{"formula": "TlTaO2I2", "sg": "#123", "xc": "r2SCAN, of the electrons alone, at long wavelengths", "linear birefringence": 0.268, "index of refraction": 2.620}
{"formula": "Na2LiPO4", "sg": "#82", "xc": "r2SCAN, of the electrons alone, at long wavelengths", "linear birefringence": 0.009, "index of refraction": 1.529}
{"formula": "Al(N3)Cl2", "sg": "#12", "xc": "r2SCAN, of the electrons alone, at long wavelengths", "linear birefringence": 0.363, "index of refraction": 1.756}
{"formula": "K3Ag2Cl5", "sg": "#44", "xc": "r2SCAN, of the electrons alone, at long wavelengths", "linear birefringence": 0.058, "index of refraction": 1.701}
{"formula": "SrPb2Se3", "sg": "#164", "xc": "r2SCAN, of the electrons alone, at long wavelengths", "linear birefringence": 0.254, "index of refraction": 3.070}
{"formula": "NaZnP", "sg": "P4/nmm", "xc": "HSE06, of the electrons alone, at long wavelengths", "linear birefringence": 0.416, "index of refraction": 2.760}
{"formula": "TaNbO2Cl4", "sg": "#2", "xc": "r2SCAN, of the electrons alone", "linear birefringence": 0.548, "index of refraction": 2.224}
{"formula": "IrI2Cl", "sg": "#12", "xc": "r2SCAN, of the electrons alone", "linear birefringence": 0.552, "index of refraction": 2.448}
{"formula": "demicheleite-(Cl) (BiSCl)", "sg": "#62", "xc": "r2SCAN, of the electrons alone, at long wavelengths", "linear birefringence": 0.229, "index of refraction": 2.842}
{"formula": "NaBBr4", "sg": "#11", "xc": "r2SCAN, of the electrons alone, at long wavelengths", "linear birefringence": 0.045, "index of refraction": 1.682}
{"formula": "TeO2", "sg": "P212121", "xc": "r2SCAN, of the electrons alone", "linear birefringence": 0.117, "index of refraction": 2.188, "lab value": "TeO2 (phase not stated): refractive index = 2.35 (visible); TeO2 (tellurite, Pbca): size of the birefringence = 0.35 (single crystal, at 671 nm)"}
{"formula": "RbHgScSe3", "sg": "#63", "xc": "r2SCAN, of the electrons alone, at long wavelengths", "linear birefringence": 0.680, "index of refraction": 2.538}
{"formula": "SiO(SO4)", "sg": "C2/c", "xc": "r2SCAN, of the electrons alone, at long wavelengths", "linear birefringence": 0.069, "index of refraction": 1.687}
{"formula": "ordered Na0.5Li0.5S", "sg": "#194", "xc": "r2SCAN, of the electrons alone, at long wavelengths", "linear birefringence": 0.318}
{"formula": "TlAlF4", "sg": "C2/c", "xc": "HSE06, of the electrons alone, at long wavelengths", "linear birefringence": 0.099, "index of refraction": 1.616}
{"formula": "NaMgPO4", "sg": "#14", "xc": "r2SCAN, of the electrons alone, at long wavelengths", "linear birefringence": 0.006, "index of refraction": 1.482}
{"formula": "Ho(IO3)3", "sg": "#148", "xc": "r2SCAN, of the electrons alone, at long wavelengths", "linear birefringence": 0.099, "index of refraction": 1.904}
{"formula": "Zn2(TeO3)Cl2", "sg": "#14", "xc": "r2SCAN, of the electrons alone, at long wavelengths", "linear birefringence": 0.045, "index of refraction": 1.815}
{"formula": "LaBi3S6", "sg": "#14", "xc": "r2SCAN, of the electrons alone, at long wavelengths", "linear birefringence": 0.359, "index of refraction": 3.257}
{"formula": "RbBiS2", "sg": "#166", "xc": "r2SCAN, of the electrons alone, at long wavelengths", "linear birefringence": 0.722}
{"formula": "Sr4Bi2O", "sg": "I4mm", "xc": "r2SCAN, of the electrons alone, at long wavelengths", "linear birefringence": 0.102, "index of refraction": 2.842}
{"formula": "CsH3", "sg": "#123", "xc": "HSE06, of the electrons alone, at long wavelengths", "linear birefringence": 0.250, "index of refraction": 1.802}
{"formula": "AgCuS", "sg": "#63", "xc": "HSE06, of the electrons alone, at long wavelengths", "linear birefringence": 0.086, "index of refraction": 2.670}
{"formula": "CdCl", "sg": "C2/m", "xc": "r2SCAN, of the electrons alone", "linear birefringence": 0.340, "index of refraction": 2.181}
{"formula": "BaPbHf2O6", "sg": "#225", "xc": "HSE06, of the electrons alone, at long wavelengths", "linear birefringence": 0.000, "index of refraction": 2.210}
{"formula": "KBSe2", "sg": "C2/c", "xc": "r2SCAN, of the electrons alone, at long wavelengths", "linear birefringence": 0.292, "index of refraction": 2.039}
{"formula": "HgMo3Te2Se4", "sg": "#187", "xc": "r2SCAN, of the electrons alone, at long wavelengths", "linear birefringence": 1.566, "index of refraction": 3.564}
{"formula": "NaYS2", "sg": "#166", "xc": "r2SCAN, of the electrons alone", "linear birefringence": 0.253, "index of refraction": 2.186}
{"formula": "TlGa2AsSe6", "sg": "P1", "xc": "r2SCAN, of the electrons alone", "linear birefringence": 0.144, "index of refraction": 2.827}
{"formula": "2H-CdI2", "xc": "r2SCAN, of the electrons alone", "linear birefringence": 0.180, "index of refraction": 2.202, "lab value": "CdI2 (phase not stated): size of the birefringence = 0.2 (single crystal, at 650 nm, approximate, uniaxial negative), refractive index = 2.7 (at 600 nm)"}
{"formula": "CaPdTe", "sg": "#216", "xc": "r2SCAN, of the electrons alone, at long wavelengths", "linear birefringence": 0.000, "index of refraction": 3.316}
{"formula": "K2HfTe3", "sg": "#193", "xc": "r2SCAN, of the electrons alone, at long wavelengths", "linear birefringence": 1.528, "index of refraction": 2.903}